Simulation summary

DFT-r2SCAN gives Hg2Zn3Se4Te in R3m an average volume per atom of 26.6 Å3/atom. DFT-HSE06 predicts that Si2C3 in C2/m has a computed lowest direct bandgap of 2.584 eV. DFT-PBEsol gives DyCu2Si2 in I4/mmm (ε_[001] = -1%, uniaxial) a net magnetic moment μ of 0.94 Bohr magnetons per atom. BEEF-vdW gives Mg5Y in C2/m an electronic density of states near the Fermi level (within about 0.2 eV) of 0.546 states/eV per atom and an energy relative to the Cmmm phase of 30.07 meV per atom. DFT-HSE06 gives CrRh2Te4 in C2/m (under biaxial strain of -3% in the (100) plane) a largest local magnetic moment (spin contribution) of 3.510 Bohr magnetons. DFT-HSE06 predicts that GaAl2As3 in P3m1 has a lattice constant a of 4.014 Å, a lattice constant c of 19.66 Å, a density ρ of 4.219 g/cm3, a mean nearest-neighbour distance of 2.457 Å, a shortest Al–neighbor distance in the first coordination shell of 2.456 Å and a longest Al bond length in the first coordination shell of 2.460 Å. vdW-DF2 gives Mg3LaY2Ag3 in Amm2 an electronic density of states near the Fermi level (within about 0.2 eV) of 0.948 states/eV per atom. PBEsol+D3(BJ)-ATM predicts that Sc3Pd2GaSn3 in P-6 (using the Sc3Pd2Al3Ga cell parameters) has an electronic density of states near the Fermi level (within about 0.2 eV) of 0.378 states/eV per atom.